Within DFT-PBEsol, LiCa2NSe (No. 123) is found to have an elastic stiffness c13 of 25.67 GPa, an elastic stiffness c33 of 115.3 GPa, an elastic stiffness c44 of 42.24 GPa, a polycrystalline Poisson's ratio ν (Hill average) of 0.191, a speed of sound (longitudinal, polycrystalline) of 6.274 km s⁻¹ and an isotropic aggregate V_S of 3.877 km s⁻¹.

PtCuAl2 (No. 139) was studied in DFT-PBEsol, where its elastic stiffness c13 equals 167.6 GPa, its elastic stiffness c33 equals 171.9 GPa, its elastic stiffness c44 equals 97.26 GPa, its intraband plasma frequency ω_p (isotropic average) equals 7.289 eV, its ħω_p,ab equals 7.246 eV and its ω_p ∥ c equals 7.375 eV.

Within DFT-PBEsol, Ni2Ag3 (No. 166) is found to have an elastic stiffness c13 of 96.69 GPa, an elastic stiffness c33 of 246.4 GPa, an elastic stiffness c44 of 43.66 GPa, a largest atomic spin magnetic moment of 0.229 μB, a polycrystalline Poisson's ratio ν (Hill average) of 0.344 and a speed of sound (longitudinal, polycrystalline) of 4.628 km s⁻¹.

TaPt (P4/nmm) was studied in DFT-PBEsol, where its elastic stiffness c13 equals 190.8 GPa, its elastic stiffness c33 equals 371.8 GPa, its elastic stiffness c44 equals 134.8 GPa and its polycrystalline Poisson's ratio ν (Hill average) equals 0.343.

CuCNSe (No. 160) was studied in DFT-r2SCAN, where its elastic stiffness c13 equals 29.57 GPa, its elastic stiffness c33 equals 181.3 GPa, its elastic stiffness c44 equals 7.32 GPa, its polycrystalline Poisson's ratio ν (Hill average) equals 0.360, its speed of sound (longitudinal, polycrystalline) equals 4.210 km s⁻¹ and its isotropic aggregate V_S equals 1.969 km s⁻¹.

Within DFT-PBEsol, Ti2ZnSi (No. 123) is found to have an elastic stiffness c13 of 88.32 GPa, an elastic stiffness c33 of 217.9 GPa, an elastic stiffness c44 of 101.6 GPa, an intraband plasma frequency ω_p (isotropic average) of 4.529 eV, a ħω_p,ab of 5.149 eV and an orientation-averaged ρλ product of 10.48 10⁻¹⁶ Ω m².

W2MoPd (No. 123) was studied in DFT-HSE06, where its elastic stiffness c13 equals 242.7 GPa, its elastic stiffness c33 equals 350.6 GPa, its elastic stiffness c44 equals 104.0 GPa, its polycrystalline Poisson's ratio ν (Hill average) equals 0.362, its speed of sound (longitudinal, polycrystalline) equals 5.124 km s⁻¹ and its isotropic aggregate V_S equals 2.384 km s⁻¹.

Al4PAsSb2 (No. 160) was studied in DFT-PBEsol, where its elastic stiffness c13 equals 34.59 GPa, its elastic stiffness c33 equals 126.4 GPa, its elastic stiffness c44 equals 29.33 GPa, its polycrystalline Poisson's ratio ν (Hill average) equals 0.273, its Vickers hardness (empirical model) equals 5.121 GPa and its speed of sound (longitudinal, polycrystalline) equals 5.373 km s⁻¹.

TaNbMo2 (P4/mmm) was studied in DFT-PBEsol, where its elastic stiffness c13 equals 152.4 GPa, its elastic stiffness c33 equals 410.8 GPa, its elastic stiffness c44 equals 65.88 GPa, its intraband plasma frequency ω_p (isotropic average) equals 8.119 eV, its ħω_p,ab equals 8.129 eV and its ω_p ∥ c equals 8.100 eV.

Within DFT-PBEsol, Al2BP2As (No. 156) is found to have an elastic stiffness c13 of 50.21 GPa, an elastic stiffness c33 of 217.5 GPa, an elastic stiffness c44 of 46.23 GPa, a polycrystalline Poisson's ratio ν (Hill average) of 0.256, a Vickers hardness (empirical model) of 8.323 GPa and a speed of sound (longitudinal, polycrystalline) of 7.403 km s⁻¹.

Within DFT-PBEsol, Ca2CuO2I (No. 166) is found to have an elastic stiffness c13 of 32.78 GPa, an elastic stiffness c33 of 105.4 GPa, an elastic stiffness c44 of 19.33 GPa, a polycrystalline Poisson's ratio ν (Hill average) of 0.312, a speed of sound (longitudinal, polycrystalline) of 4.717 km s⁻¹ and an isotropic aggregate V_S of 2.466 km s⁻¹.

Within DFT-PBEsol, CsKLi2Te2 (No. 99) is found to have an elastic stiffness c13 of 11.76 GPa, an elastic stiffness c33 of 19.92 GPa, an elastic stiffness c44 of 6.86 GPa, a polycrystalline Poisson's ratio ν (Hill average) of 0.264, a speed of sound (longitudinal, polycrystalline) of 2.788 km s⁻¹ and an isotropic aggregate V_S of 1.580 km s⁻¹.

KNaHgF6 (No. 149) was studied in DFT-PBEsol, where its elastic stiffness c13 equals 15.29 GPa, its elastic stiffness c33 equals 20.41 GPa, its polycrystalline Poisson's ratio ν (Hill average) equals 0.349, its speed of sound (longitudinal, polycrystalline) equals 2.776 km s⁻¹, its isotropic aggregate V_S equals 1.335 km s⁻¹ and its elastic Debye temperature θ_D equals 170.3 K.

Within DFT-PBEsol, Cs4BeAs2 (R-3m) is found to have an elastic stiffness c13 of 5.81 GPa, an elastic stiffness c33 of 33.22 GPa, an elastic stiffness c44 of 4.73 GPa, a polycrystalline Poisson's ratio ν (Hill average) of 0.300, a speed of sound (longitudinal, polycrystalline) of 2.396 km s⁻¹ and an isotropic aggregate V_S of 1.280 km s⁻¹.

Within DFT-PBEsol, SrMgAsH (No. 156) (remark: doubtful: it relaxed to a cell whose proportions differ from the given one's by over 8%) is found to have an elastic stiffness c13 of 28.72 GPa, an elastic stiffness c33 of 21.22 GPa, an elastic stiffness c44 of 41.10 GPa, a polycrystalline Poisson's ratio ν (Hill average) of 0.228, a speed of sound (longitudinal, polycrystalline) of 4.058 km s⁻¹ and an isotropic aggregate V_S of 2.409 km s⁻¹.

CdHgBe5S7 (No. 160) was studied in DFT-PBEsol, where its elastic stiffness c13 equals 47.69 GPa, its elastic stiffness c33 equals 194.1 GPa, its elastic stiffness c44 equals 36.00 GPa, its polycrystalline Poisson's ratio ν (Hill average) equals 0.281, its speed of sound (longitudinal, polycrystalline) equals 5.751 km s⁻¹ and its isotropic aggregate V_S equals 3.175 km s⁻¹.

Within DFT-PBEsol, RuNiCu (No. 156) is found to have an elastic stiffness c13 of 135.7 GPa, an elastic stiffness c33 of 395.9 GPa, an elastic stiffness c44 of 88.92 GPa, a polycrystalline Poisson's ratio ν (Hill average) of 0.317, a speed of sound (longitudinal, polycrystalline) of 5.934 km s⁻¹ and an isotropic aggregate V_S of 3.070 km s⁻¹.

Within DFT-PBEsol, strontium arsenide (No. 164) is found to have an elastic stiffness c13 of 29.39 GPa, an elastic stiffness c33 of 34.41 GPa, an elastic stiffness c44 of 28.85 GPa, a polycrystalline Poisson's ratio ν (Hill average) of 0.291, a speed of sound (longitudinal, polycrystalline) of 3.700 km s⁻¹ and an isotropic aggregate V_S of 2.008 km s⁻¹.

Within DFT-PBEsol, AgLi2PS4 (No. 121) is found to have an elastic stiffness c13 of 34.70 GPa, an elastic stiffness c33 of 47.32 GPa, an elastic stiffness c44 of 14.81 GPa, a polycrystalline Poisson's ratio ν (Hill average) of 0.350, a speed of sound (longitudinal, polycrystalline) of 4.541 km s⁻¹ and an isotropic aggregate V_S of 2.180 km s⁻¹.

AgMn2AlO4 (I-42m) was studied in DFT-PBEsol (remark: not the ground state), where its elastic stiffness c13 equals 115.8 GPa, its elastic stiffness c33 equals 127.7 GPa, its elastic stiffness c44 equals 24.42 GPa, its highest Gamma-point phonon wavenumber of the calculated cell equals 697.7 cm^-1, its largest atomic spin magnetic moment equals 4.079 μB and its polycrystalline Poisson's ratio ν (Hill average) equals 0.444.

Within DFT-PBEsol, Cs2MnI5Br (No. 107) is found to have an elastic stiffness c13 of 9.02 GPa, an elastic stiffness c33 of 16.81 GPa, an elastic stiffness c44 of 7.68 GPa, a largest atomic spin magnetic moment of 3.161 μB, a polycrystalline Poisson's ratio ν (Hill average) of 0.282 and a speed of sound (longitudinal, polycrystalline) of 1.946 km s⁻¹.

Within DFT-PBEsol, Cd2Mg3S3Se2 (R3m) is found to have an elastic stiffness c13 of 38.40 GPa, an elastic stiffness c33 of 82.62 GPa, an elastic stiffness c44 of 14.34 GPa, a polycrystalline Poisson's ratio ν (Hill average) of 0.362, a speed of sound (longitudinal, polycrystalline) of 4.527 km s⁻¹ and an isotropic aggregate V_S of 2.106 km s⁻¹.

Within rVV10, VPt2S5Se (No. 156) is found to have an elastic stiffness c13 of 30.16 GPa, an elastic stiffness c33 of 32.41 GPa, an elastic stiffness c44 of 19.71 GPa, a largest atomic spin magnetic moment of 1.191 μB and a polycrystalline Poisson's ratio ν (Hill average) of 0.266.

Within DFT-PBEsol, Cd2AlBiO6 (R3) is found to have an elastic stiffness c13 of 95.60 GPa, an elastic stiffness c33 of 180.4 GPa, an elastic stiffness c44 of 67.73 GPa, a polycrystalline Poisson's ratio ν (Hill average) of 0.298, a speed of sound (longitudinal, polycrystalline) of 5.582 km s⁻¹ and an isotropic aggregate V_S of 2.994 km s⁻¹.

zinc germanium nitride (No. 166) was studied in DFT-PBEsol, where its elastic stiffness c13 equals 94.37 GPa, its elastic stiffness c33 equals 421.1 GPa, its elastic stiffness c44 equals 53.49 GPa, its polycrystalline Poisson's ratio ν (Hill average) equals 0.298, its speed of sound (longitudinal, polycrystalline) equals 6.938 km s⁻¹ and its isotropic aggregate V_S equals 3.721 km s⁻¹.

Within DFT-PBEsol, Al2B4N5As (No. 146) is found to have an elastic stiffness c13 of 79.65 GPa, an elastic stiffness c33 of 317.4 GPa, an elastic stiffness c44 of 74.24 GPa, a polycrystalline Poisson's ratio ν (Hill average) of 0.254, a speed of sound (longitudinal, polycrystalline) of 9.857 km s⁻¹ and an isotropic aggregate V_S of 5.661 km s⁻¹.

Within DFT-PBEsol, CsAu3Te2 (P-3m1) is found to have an elastic stiffness c13 of 10.84 GPa, an elastic stiffness c33 of 11.38 GPa, an elastic stiffness c44 of 12.28 GPa, a polycrystalline Poisson's ratio ν (Hill average) of 0.305, a speed of sound (longitudinal, polycrystalline) of 1.533 km s⁻¹ and an isotropic aggregate V_S of 0.811 km s⁻¹.

Be2HgZnTe4 (No. 156) was studied in DFT-PBEsol, where its elastic stiffness c13 equals 29.41 GPa, its elastic stiffness c33 equals 117.4 GPa, its elastic stiffness c44 equals 19.63 GPa, its polycrystalline Poisson's ratio ν (Hill average) equals 0.293, its speed of sound (longitudinal, polycrystalline) equals 3.651 km s⁻¹ and its isotropic aggregate V_S equals 1.975 km s⁻¹.

Within DFT-PBEsol, Pt2AuCu (No. 123) is found to have an elastic stiffness c13 of 200.3 GPa, an elastic stiffness c33 of 254.7 GPa, an elastic stiffness c44 of 66.12 GPa, an intraband plasma frequency ω_p (isotropic average) of 6.739 eV, a ħω_p,ab of 7.006 eV and an ω_p ∥ c of 6.170 eV.

Within DFT-PBEsol, InAl2PAs2 (I-4m2) is found to have an elastic stiffness c13 of 54.80 GPa, an elastic stiffness c33 of 99.54 GPa, an elastic stiffness c44 of 45.97 GPa, a polycrystalline Poisson's ratio ν (Hill average) of 0.284, a Vickers hardness (empirical model) of 5.398 GPa and a speed of sound (longitudinal, polycrystalline) of 5.382 km s⁻¹.

Within DFT-PBEsol, MgBiO3 (No. 148) is found to have an elastic stiffness c13 of 77.75 GPa, an elastic stiffness c33 of 194.5 GPa, an elastic stiffness c44 of 64.75 GPa, a polycrystalline Poisson's ratio ν (Hill average) of 0.274, a speed of sound (longitudinal, polycrystalline) of 5.549 km s⁻¹ and an isotropic aggregate V_S of 3.095 km s⁻¹.

Within DFT-PBEsol, MoCu2Al (No. 194) is found to have an elastic stiffness c13 of 109.0 GPa, an elastic stiffness c33 of 312.4 GPa, an elastic stiffness c44 of 57.61 GPa, a largest atomic spin magnetic moment of 0.678 μB, a polycrystalline Poisson's ratio ν (Hill average) of 0.359 and a speed of sound (longitudinal, polycrystalline) of 5.632 km s⁻¹.